grain-boundary diffusion of Ti along the (10-12)[1-210] symmetric tilt boundary of hcp Ru / DFT-PBEsol (remark: the same calculation in r2SCAN missed its lab check) / energy change on segregation from the lowest-energy site in bulk Ru (negative if energetically favourable) -0.41 eV